DFT results

HSE06 ΔSCF on r2SCAN+rVV10 geometries gives a surface Al atom (bonded to 5 O; 1.6 Å below the adsorbate-free surface's top heavy atom) beside reacted NbCl5 (split into Cl4Nb (on Al and O) and Cl (on Al)) on bare α-Al2O3(0001) (coverage 0.73 per nm²) (remark: its lab check passed, but had no case like this; other products may be lower) an Al 2p3/2 core-level shift with respect to the substrate line of 0.70 eV.